First-principles data

crystal, space group, case, theory, result
In2Ti2O7, C2/m, vacant In site (Va(In)), r²SCAN with HSE06 band edges, number of unpaired electrons in the +3 charge state 0.00; number of unpaired electrons in the +2 charge state 1; number of unpaired electrons in the +1 charge state 0.00; number of unpaired electrons in the 0 charge state 1; number of unpaired electrons in the -1 charge state 0.00; number of unpaired electrons in the -2 charge state 1
MgCdSe2, R3m, vacant Mg site (Va(Mg)), r²SCAN+rVV10 with HSE06 band edges, transition level ε(-1/-2) measured from the VBM 1.34 eV; transition level ε(-1/-2) measured down from the CBM 0.97 eV
C, Fd-3m, "Si migration by the vacancy mechanism, diamond-cubic, on C's site, paired with a vacancy of C, charge -2", DFT (r2SCAN), migration energy (Em) for three-dimensional transport 7.83 eV
chalcopyrite ZnSnP2, I-42d, P on Sn's site, r²SCAN with HSE06 band edges, transition level ε(+1/0) measured from the VBM 1.26 eV; donor ionization energy (+1/0) 0.41 eV; acceptor ionization energy (0/-1) 1.54 eV; transition level ε(0/-1) measured down from the CBM 0.13 eV